Compound & Space group & Case & Functional & Remark & Result \\
\hline
ZnSiPAs & Cc, monoclinic & (010) face, film 11.6 angstroms in thickness & HSE06@PBE & - & EA 4.34 eV \\
CdK$_4$P$_2$ & R$\bar{3}$m, rhombohedral & neutral $\mathrm{Vac_{K}}$ (9-fold site), 28-atom supercell & PBE0 & - & calculated E$_{gap}$ (HOMO-LUMO) 1.396 eV; cell spin magnetic moment 1 Bohr magnetons; maximum local spin moment 0.119 Bohr magnetons \\
HfNbCN & R3m & O substituting for N, 1 in 7 & r²SCAN & - & unit cell dimension a 3.185 angstrom; c-axis lattice parameter 15.73 angstrom; average distance from the dopant site to its 6 nearest neighbors 2.360 angstrom; change in cell volume per atom 0.398 % \\
Ni$_2$IrCoSi$_4$ & P2$_1$/m, monoclinic & - & GFN1-xTB (tight binding) & doubtful: it relaxed to a cell whose proportions differ from the given one's by over 8% & volume 13.8 Å³/atom \\